| Crystal | Case | Method | Remark | BE(Mg 2p3/2) relative to E_vac of the surface prior to adsorption (single-line experimental calibration) [eV] |
|---|---|---|---|---|
| hydroxylated MgO(111), with 13.1 bridging OH per nm² | Mg atom (bonded to 3 O of the surface) of the adsorbed product of the step O-H* + O-Mg(C5H5)* → (O)2Mg* + CpH (earlier: MgCp2 binds at O-H and loses Cp as CpH), coverage 1.09 per nm² | HSE06 ΔSCF on r2SCAN+rVV10 geometries | its lab check passed, but had no case like this; its calibration, in a metal, may not carry over; the product may have lower forms | 53.37 |